First-principles data

Calculations on GdYIr3Ga in R3m with PBEsol+U yield a magnetic moment per atom of 1.19 μ_B/atom.